r²SCAN+rVV10 run on Hg3ZnS4 in P-43m finished: dNN(Zn–S) = 2.34 angstrom, dNN(Hg–S) = 2.55 angstrom
r²SCAN+rVV10 run on nitrogen sesquioxide in P2_12_12_1 finished: dNN(N–O) = 1.12 angstrom
r2SCAN run on Be3BrLi4O12P3 sodalite finished: dNN(P–O) = 1.54 angstrom, dNN(Be–O) = 1.62 angstrom, dNN(Li–O) = 1.96 angstrom, dNN(Li–Br) = 2.56 angstrom
r2SCAN run on Co2KSe2 in I4/mmm finished: dNN(Co–Se) = 2.44 angstrom, dNN(K–Se) = 3.40 angstrom